Simulation summary

- Li2ZnGeO4 (space group Pmn21): DFT (PBEsol) D_calc 4.18 g/cm3, energy above the convex hull of competing phases -17 meV atom⁻¹
- TiVC2 (space group P4/mmm): r2SCAN meta-GGA D_calc 5.38 g/cm3, energy above the convex hull of competing phases 52 meV atom⁻¹, energy of cohesion 6.89 eV atom⁻¹, Fermi-level density of states 0.40 per eV per atom
- Hf3O (space group R-3c): r2SCAN meta-GGA D_calc 13.36 g/cm3, energy above the convex hull of competing phases 6 meV atom⁻¹, energy of cohesion 6.94 eV atom⁻¹, Fermi-level density of states 0.25 per eV per atom
- SmReCo (space group Cmcm): r2SCAN meta-GGA D_calc 12.31 g/cm3, Fermi-level density of states 0.691 per eV per atom
- Li2BiInS4 (space group P2/c): r2SCAN meta-GGA D_calc 4.77 g/cm3, energy above the convex hull of competing phases 53 meV atom⁻¹, energy of cohesion 3.40 eV atom⁻¹
- KAsSeS (space group Cc): r²SCAN+rVV10 D_calc 3.21 g/cm3, energy of cohesion 3.18 eV atom⁻¹
- Nd6YGa (space group P4/mmm): r2SCAN meta-GGA D_calc 6.41 g/cm3, energy above the convex hull of competing phases 47 meV atom⁻¹, Fermi-level density of states 0.81 per eV per atom
- NaSiAsTe (space group Pca21): r2SCAN meta-GGA D_calc 3.82 g/cm3, energy above the convex hull of competing phases 41 meV atom⁻¹, energy of cohesion 3.21 eV atom⁻¹
- La3Ni2TaO9 (space group P21/c): r²SCAN+U D_calc 7.54 g/cm3, energy above the convex hull of competing phases 4 meV atom⁻¹
- CaZr3N4 (space group Pm-3m): r2SCAN meta-GGA D_calc 6.19 g/cm3, energy above the convex hull of competing phases 63 meV atom⁻¹, energy of cohesion 6.59 eV atom⁻¹, Fermi-level density of states 0.20 per eV per atom
- Sc2TcAg (space group P4/mmm): r2SCAN meta-GGA D_calc 6.69 g/cm3, energy above the convex hull of competing phases -2 meV atom⁻¹, energy of cohesion 4.60 eV atom⁻¹, Fermi-level density of states 0.60 per eV per atom
- Li3MgCu2GaSi (space group P-4m2): r2SCAN meta-GGA D_calc 4.21 g/cm3, energy above the convex hull of competing phases 23 meV atom⁻¹, energy of cohesion 2.98 eV atom⁻¹, Fermi-level density of states 0.22 per eV per atom
- YTa3N6 (space group P21/m): r2SCAN meta-GGA D_calc 10.47 g/cm3, energy above the convex hull of competing phases 58 meV atom⁻¹, energy of cohesion 7.05 eV atom⁻¹
- TlTiS2 (space group P63/mmc): r2SCAN meta-GGA D_calc 5.77 g/cm3, energy above the convex hull of competing phases 27 meV atom⁻¹, energy of cohesion 4.35 eV atom⁻¹, Fermi-level density of states 0.57 per eV per atom
- ZrNb2C3 (space group C2/m): r2SCAN meta-GGA D_calc 7.35 g/cm3, energy above the convex hull of competing phases 7 meV atom⁻¹, energy of cohesion 7.66 eV atom⁻¹, Fermi-level density of states 0.29 per eV per atom
- Ni2PdSb (space group I4/mmm): r2SCAN meta-GGA D_calc 10.36 g/cm3, energy above the convex hull of competing phases 84 meV atom⁻¹, energy of cohesion 4.12 eV atom⁻¹, Fermi-level density of states 0.35 per eV per atom